DFT results

When Ta2O5 [Pmmn] is calculated with GGA-PBE (remark: doubtful: it includes the strain energy of another functional's geometry), the ΔE (vs. Pmm2 phase) is -47.82 meV atom⁻¹.
We ran r2SCAN+rVV10 on Pb2ZrTiO6 [R3m, no. 160] (remark: doubtful: it includes the strain energy of another functional's geometry) and found that its ΔE (vs. Pmm2 phase) is -4.82 meV atom⁻¹.